DFT results

Within scalar-relativistic r2SCAN, the isolated neutral N–In diatomic system (lowest electronic state found, spin-unrestricted) is found to have a twice the total spin projection (2S_z) at 1.6 Å of 2, a twice the total spin projection (2S_z) at 1.8 Å of 2 and a twice the total spin projection (2S_z) at 2 Å of 2.
the isolated neutral C–Tc diatomic system (lowest electronic state found, spin-unrestricted) was studied in scalar-relativistic r2SCAN, where its twice the total spin projection (2S_z) at 0.15 Å equals 1, its twice the total spin projection (2S_z) at 0.2 Å equals 1, its twice the total spin projection (2S_z) at 0.25 Å equals 1, its twice the total spin projection (2S_z) at 0.3 Å equals 1, its twice the total spin projection (2S_z) at 0.35 Å equals 1 and its twice the total spin projection (2S_z) at 0.4 Å equals 1.
the isolated neutral S–Tc diatomic system (lowest electronic state found, spin-unrestricted) was studied in scalar-relativistic MP2 (remark: unlike r2SCAN's), where its twice the total spin projection (2S_z) at 0.9 Å equals 1 and its twice the total spin projection (2S_z) at 1.6 Å equals 1.
the isolated neutral Si–S diatomic system (lowest electronic state found, spin-unrestricted) was studied in scalar-relativistic CCSD(T) (remark: unlike r2SCAN's), where its twice the total spin projection (2S_z) at 0.5 Å equals 0.00.
Within scalar-relativistic r2SCAN, the isolated neutral S–Sr diatomic system (lowest electronic state found, spin-unrestricted) is found to have a twice the total spin projection (2S_z) at 0.2 Å of 0.00, a twice the total spin projection (2S_z) at 0.25 Å of 0.00, a twice the total spin projection (2S_z) at 0.3 Å of 0.00, a twice the total spin projection (2S_z) at 0.35 Å of 0.00, a twice the total spin projection (2S_z) at 0.4 Å of 0.00 and a twice the total spin projection (2S_z) at 0.45 Å of 0.00.
Within scalar-relativistic Hartree-Fock, the isolated neutral Na–Sc diatomic system (lowest electronic state found, spin-unrestricted) (remark: unlike r2SCAN's) is found to have a twice the total spin projection (2S_z) at 0.2 Å of 2, a twice the total spin projection (2S_z) at 0.6 Å of 4, a twice the total spin projection (2S_z) at 0.7 Å of 4, a twice the total spin projection (2S_z) at 0.8 Å of 4, a twice the total spin projection (2S_z) at 1 Å of 2 and a twice the total spin projection (2S_z) at 1.1 Å of 2.
Within scalar-relativistic Hartree-Fock, the isolated neutral Sb–Re diatomic system (lowest electronic state found, spin-unrestricted) (remark: unlike r2SCAN's) is found to have a twice the total spin projection (2S_z) at 1.4 Å of 2, a twice the total spin projection (2S_z) at 1.5 Å of 6, a twice the total spin projection (2S_z) at 1.6 Å of 6, a twice the total spin projection (2S_z) at 1.8 Å of 2, a twice the total spin projection (2S_z) at 2 Å of 4 and a twice the total spin projection (2S_z) at 2.2 Å of 4.
Within scalar-relativistic ωB97M-V, the isolated neutral Mg–Al diatomic system (lowest electronic state found, spin-unrestricted) (remark: unlike r2SCAN's) is found to have a twice the total spin projection (2S_z) at 0.7 Å of 1 and a twice the total spin projection (2S_z) at 2 Å of 1.
Within scalar-relativistic LDA, the isolated neutral Tc–Pt diatomic system (lowest electronic state found, spin-unrestricted) (remark: unlike r2SCAN's) is found to have a twice the total spin projection (2S_z) at 1.1 Å of 1.
the isolated neutral Co–Pd diatomic system (lowest electronic state found, spin-unrestricted) was studied in scalar-relativistic CCSD(T) (remark: unlike r2SCAN's), where its twice the total spin projection (2S_z) at 1.4 Å equals 1.
an isolated pair of neutral Au and Hg atoms (lowest electronic state found, spin-unrestricted) was studied in scalar-relativistic MP2 (remark: unlike r2SCAN's), where its twice the total spin projection (2S_z) at 0.45 Å equals 3.
an isolated pair of neutral Cr and Se atoms (lowest electronic state found, spin-unrestricted) was studied in scalar-relativistic r2SCAN, where its twice the total spin projection (2S_z) at 1.2 Å equals 6, its twice the total spin projection (2S_z) at 1.3 Å equals 2, its twice the total spin projection (2S_z) at 1.4 Å equals 2, its twice the total spin projection (2S_z) at 1.5 Å equals 4, its twice the total spin projection (2S_z) at 1.6 Å equals 4 and its twice the total spin projection (2S_z) at 1.8 Å equals 4.
the isolated neutral B–Ca diatomic system (lowest electronic state found, spin-unrestricted) was studied in scalar-relativistic r2SCAN, where its twice the total spin projection (2S_z) at 0.1 Å equals 1, its twice the total spin projection (2S_z) at 0.125 Å equals 1, its twice the total spin projection (2S_z) at 0.15 Å equals 1, its twice the total spin projection (2S_z) at 0.2 Å equals 1, its twice the total spin projection (2S_z) at 0.25 Å equals 1 and its twice the total spin projection (2S_z) at 0.3 Å equals 1.
the isolated neutral P–Ag diatomic system (lowest electronic state found, spin-unrestricted) was studied in scalar-relativistic r2SCAN, where its twice the total spin projection (2S_z) at 2 Å equals 2 and its twice the total spin projection (2S_z) at 2.2 Å equals 2.
Within scalar-relativistic Hartree-Fock, an isolated pair of neutral Si and Tc atoms (lowest electronic state found, spin-unrestricted) (remark: unlike r2SCAN's) is found to have a twice the total spin projection (2S_z) at 0.4 Å of 3, a twice the total spin projection (2S_z) at 1.2 Å of 3, a twice the total spin projection (2S_z) at 1.3 Å of 3 and a twice the total spin projection (2S_z) at 1.4 Å of 3.
an isolated pair of neutral Cs and Ta atoms (lowest electronic state found, spin-unrestricted) was studied in scalar-relativistic PBE0 (remark: unlike r2SCAN's), where its twice the total spin projection (2S_z) at 0.6 Å equals 2, its twice the total spin projection (2S_z) at 2.2 Å equals 4 and its twice the total spin projection (2S_z) at 2.4 Å equals 4.
Within scalar-relativistic r2SCAN, an isolated pair of neutral Ge and Kr atoms (lowest electronic state found, spin-unrestricted) is found to have a twice the total spin projection (2S_z) at 1.2 Å of 2, a twice the total spin projection (2S_z) at 1.3 Å of 2, a twice the total spin projection (2S_z) at 1.4 Å of 2, a twice the total spin projection (2S_z) at 1.5 Å of 2, a twice the total spin projection (2S_z) at 1.6 Å of 2 and a twice the total spin projection (2S_z) at 1.8 Å of 2.
Within scalar-relativistic r2SCAN, the isolated neutral Be–Ar diatomic system (lowest electronic state found, spin-unrestricted) is found to have a twice the total spin projection (2S_z) at 3.5 Å of 0.00.
an isolated pair of neutral Sc and Cu atoms (lowest electronic state found, spin-unrestricted) was studied in scalar-relativistic r2SCAN, where its twice the total spin projection (2S_z) at 2 Å equals 2 and its twice the total spin projection (2S_z) at 2.2 Å equals 2.
the isolated neutral S–Br diatomic system (lowest electronic state found, spin-unrestricted) was studied in scalar-relativistic r2SCAN, where its twice the total spin projection (2S_z) at 0.2 Å equals 3, its twice the total spin projection (2S_z) at 0.25 Å equals 3, its twice the total spin projection (2S_z) at 0.3 Å equals 3, its twice the total spin projection (2S_z) at 0.35 Å equals 3, its twice the total spin projection (2S_z) at 0.4 Å equals 3 and its twice the total spin projection (2S_z) at 0.45 Å equals 3.
the isolated neutral Zr–Pb diatomic system (lowest electronic state found, spin-unrestricted) was studied in scalar-relativistic MP2 (remark: unlike r2SCAN's), where its twice the total spin projection (2S_z) at 2.2 Å equals 2 and its twice the total spin projection (2S_z) at 2.4 Å equals 2.
the isolated neutral Nb–W diatomic system (lowest electronic state found, spin-unrestricted) was studied in scalar-relativistic r2SCAN (remark: spin-contaminated, so the true ground state's may differ), where its twice the total spin projection (2S_z) at 2 Å equals 1.
Within scalar-relativistic Hartree-Fock, the isolated neutral Tc–Hg diatomic system (lowest electronic state found, spin-unrestricted) (remark: unlike r2SCAN's) is found to have a twice the total spin projection (2S_z) at 0.4 Å of 5, a twice the total spin projection (2S_z) at 0.6 Å of 3, a twice the total spin projection (2S_z) at 0.7 Å of 3, a twice the total spin projection (2S_z) at 1.6 Å of 5, a twice the total spin projection (2S_z) at 1.8 Å of 5 and a twice the total spin projection (2S_z) at 2.6 Å of 7.
the isolated neutral Ga–As diatomic system (lowest electronic state found, spin-unrestricted) was studied in scalar-relativistic Hartree-Fock (remark: unlike r2SCAN's), where its twice the total spin projection (2S_z) at 1.8 Å equals 2.
Within scalar-relativistic r2SCAN, the isolated neutral Zn–Sr diatomic system (lowest electronic state found, spin-unrestricted) is found to have a twice the total spin projection (2S_z) at 3.25 Å of 0.00 and a twice the total spin projection (2S_z) at 3.5 Å of 0.00.
the isolated neutral Cu–Re diatomic system (lowest electronic state found, spin-unrestricted) was studied in scalar-relativistic Hartree-Fock (remark: unlike r2SCAN's), where its twice the total spin projection (2S_z) at 0.35 Å equals 2, its twice the total spin projection (2S_z) at 1.5 Å equals 6 and its twice the total spin projection (2S_z) at 1.6 Å equals 6.
the isolated neutral La–W diatomic system (lowest electronic state found, spin-unrestricted) was studied in scalar-relativistic r2SCAN, where its twice the total spin projection (2S_z) at 0.4 Å equals 1, its twice the total spin projection (2S_z) at 0.45 Å equals 1, its twice the total spin projection (2S_z) at 0.5 Å equals 1, its twice the total spin projection (2S_z) at 0.6 Å equals 1, its twice the total spin projection (2S_z) at 0.7 Å equals 5 and its twice the total spin projection (2S_z) at 0.8 Å equals 1.
Within scalar-relativistic CCSD(T), the isolated neutral Nb–Sb diatomic system (lowest electronic state found, spin-unrestricted) (remark: unlike r2SCAN's) is found to have a twice the total spin projection (2S_z) at 0.4 Å of 0.00, a twice the total spin projection (2S_z) at 0.45 Å of 0.00 and a twice the total spin projection (2S_z) at 1.8 Å of 2.
Within scalar-relativistic r2SCAN, an isolated pair of neutral P and Zr atoms (lowest electronic state found, spin-unrestricted) is found to have a twice the total spin projection (2S_z) at 2 Å of 1.
Within scalar-relativistic r2SCAN, the isolated neutral Mg–Cs diatomic system (lowest electronic state found, spin-unrestricted) is found to have a twice the total spin projection (2S_z) at 0.5 Å of 3, a twice the total spin projection (2S_z) at 0.6 Å of 1, a twice the total spin projection (2S_z) at 0.7 Å of 1, a twice the total spin projection (2S_z) at 0.9 Å of 3, a twice the total spin projection (2S_z) at 1 Å of 1 and a twice the total spin projection (2S_z) at 1.2 Å of 1.
the isolated neutral Nb–Tl diatomic system (lowest electronic state found, spin-unrestricted) was studied in scalar-relativistic ωB97M-V (remark: unlike r2SCAN's), where its twice the total spin projection (2S_z) at 1.3 Å equals 2, its twice the total spin projection (2S_z) at 1.4 Å equals 2 and its twice the total spin projection (2S_z) at 1.5 Å equals 2.
Within scalar-relativistic Hartree-Fock, the isolated neutral Ne–Co diatomic system (lowest electronic state found, spin-unrestricted) (remark: unlike r2SCAN's) is found to have a twice the total spin projection (2S_z) at 1.2 Å of 3, a twice the total spin projection (2S_z) at 1.3 Å of 3 and a twice the total spin projection (2S_z) at 1.4 Å of 3.